Calculated properties

Q: What does r²SCAN, with independent particles give for β-Nb2N in P-31m?
A: The extinction coefficient κ of the film at a wavelength of 365 nm is 2.90 and the refractive index n of the film at 365 nm is 2.89.

Q: What does r²SCAN+rVV10, with independent particles give for Ti2GaN MAX phase?
A: The extinction coefficient κ of the film at a wavelength of 365 nm is 2.28 and the refractive index n of the film at 365 nm is 2.30.

Q: What does r²SCAN, with independent particles give for GdThAs2 in R-3m?
A: The extinction coefficient κ of the film at a wavelength of 365 nm is 1.74 and the refractive index n of the film at 365 nm is 3.17.

Q: What does r²SCAN, with independent particles give for cubic Mg2Ir6B in Fm-3m?
A: The extinction coefficient κ of the film at a wavelength of 365 nm is 2.67 and the refractive index n of the film at 365 nm is 2.23.

Task: estimate the r²SCAN, with independent particles result for orthorhombic Nd4CS2 in Cmmm.
Answer: extinction coefficient κ of the film at a wavelength of 365 nm 1.42 and refractive index n of the film at 365 nm 2.10

Q: What does r²SCAN with the gap of HSE06, with independent particles give for α-manganese molybdate?
A: The extinction coefficient κ of the film at a wavelength of 365 nm is 0.08 and the refractive index n of the film at 365 nm is 2.58.

Task: estimate the r²SCAN+rVV10 with the gap of HSE06, with independent particles result for BiOS in I4/mmm.
Answer: extinction coefficient κ of the film at a wavelength of 365 nm 0.50 and refractive index n of the film at 365 nm 2.94

Q: What does r²SCAN+U with the gap of HSE06, with independent particles give for Ti2VO5 in C2/c?
A: The extinction coefficient κ of the film at a wavelength of 365 nm is 0.05 and the refractive index n of the film at 365 nm is 1.97.

Q: What does r²SCAN, with independent particles give for hexagonal SrPtSi in P-6m2?
A: The extinction coefficient κ of the film at a wavelength of 365 nm is 1.51 and the refractive index n of the film at 365 nm is 1.56.

Task: estimate the r²SCAN, with independent particles result for orthorhombic Pm2Se5 in Cmcm.
Answer: extinction coefficient κ of the film at a wavelength of 365 nm 0.91 and refractive index n of the film at 365 nm 2.53

Task: estimate the r²SCAN with the gap of HSE06, with independent particles result for monoclinic Tl4Si5O12 in C2/c.
Answer: extinction coefficient κ of the film at a wavelength of 365 nm 0.00 and refractive index n of the film at 365 nm 1.99

Q: What does r²SCAN with the gap of HSE06, with independent particles give for Ac5Ir2O12 in C2/m?
A: The extinction coefficient κ of the film at a wavelength of 365 nm is 0.43 and the refractive index n of the film at 365 nm is 2.10.

Q: What does r²SCAN+rVV10, with independent particles give for tetragonal zirconium silicon telluride in P4/nmm?
A: The extinction coefficient κ of the film at a wavelength of 365 nm is 2.06 and the refractive index n of the film at 365 nm is 3.22.

Task: estimate the r²SCAN, with independent particles result for hexagonal Ta3AlB8 in P6/mmm.
Answer: extinction coefficient κ of the film at a wavelength of 365 nm 2.72 and refractive index n of the film at 365 nm 2.41

Task: estimate the r²SCAN, with independent particles result for Heusler Ru2FeSi.
Answer: extinction coefficient κ of the film at a wavelength of 365 nm 3.32 and refractive index n of the film at 365 nm 2.66

Task: estimate the r²SCAN+rVV10 with the gap of HSE06, with independent particles result for Pb2Ti3O8 in C2/m.
Answer: extinction coefficient κ of the film at a wavelength of 365 nm 0.01 and refractive index n of the film at 365 nm 2.73